Bi2O2Te [I4/mmm], Gd substituting for Bi, 1 in 10; PBEsol; lattice constant a: 3.962 Å; lattice constant c: 12.60 Å; mean distance from the doped site to its 4 nearest neighbours: 2.287 Å; change in volume per atom: -0.439 %
Mn2Pt6Ni [Fmmm, #69]; PBEsol (remark: not the ground state); lattice constant a: 3.862 Å; lattice constant b: 11.27 Å; lattice constant c: 11.58 Å; density: 17.65 g/cm³; mean distance to the nearest neighbour: 2.604 Å; shortest distance between two atoms: 2.583 Å
Ti5Al2N3 [R-3m, #166], Zr dopant on a Ti site (Zr(Ti)) (site 2 of 3), 1/20 substitution; r²SCAN; lattice constant a: 2.992 Å; lattice constant c: 48.39 Å; mean distance from the doped site to its 3 nearest neighbours: 2.203 Å; change in volume per atom: 1.377 %
ordered CdSe0.75Te0.25 [Pc, #7], P dopant on a Se site (P(Se)) (site 1 of 3), 1/12 substitution; r²SCAN; lattice constant a: 8.431 Å; lattice constant b: 7.658 Å; lattice constant c: 8.413 Å; mean distance from the doped site to its 4 nearest neighbours: 2.511 Å; change in volume per atom: -0.887 %
W2Fe3Si [P63/mmc, #194], Hf dopant on a W site (Hf(W)), with 25% hafnium; PBEsol; lattice constant a: 4.741 Å; lattice constant c: 7.654 Å; mean distance from the doped site to its 16 nearest neighbours: 2.819 Å; change in volume per atom: 3.175 %
Nb2TaMo [Fm-3m, #225]; r²SCAN; lattice constant a: 6.517 Å; density: 11.10 g/cm³; mean distance to the nearest neighbour: 2.822 Å; mean distance from Ta to its 8 nearest neighbours: 2.822 Å
Ti2TaCu6 [P6/mmm, #191], Li dopant on a Cu site (Li(Cu)), with 5.56% lithium; r²SCAN; lattice constant a: 7.328 Å; lattice constant c: 2.557 Å; mean distance from the doped site to its 11 nearest neighbours: 2.647 Å; change in volume per atom: 0.344 %
TiGeO4, slab cut parallel to the (100) plane, with a thickness of about 9 Å, orientation given in the ordered crystal's own axes; PBEsol; lattice constant a: 3.700 Å; lattice constant b: 9.673 Å; mean distance to the nearest neighbour: 1.851 Å; height between the outermost atoms: 7.916 Å